According to r²SCAN+rVV10, the 180° domain wall on (10-10) in wurtzite MgS (the zigzag inversion boundary IDB*, at -3% biaxial strain across the polar axis) (remark: not checked against measurements) has a σ_DW of 115.1 mJ/m², a domain-wall sideways-motion barrier per unit area (entire wall advancing one step) of 271.5 mJ/m², a threshold field for barrier-free displacement of the whole domain wall at 0 K of 27 MV/cm and a change in polarization across the domain wall of 123.0 μC cm⁻².
According to r²SCAN, wurtzite-type GaN with yttrium substituted on 16.7% of the cation sites ((0001) thin film under -1% biaxial strain, one quasirandom Ga40Y8N48 supercell) (remark: the same calculation in r2SCAN+rVV10 missed its lab check) has an ε∞ (E ⊥ c) of 5.69 and a high-frequency dielectric constant parallel to the c axis of 5.84.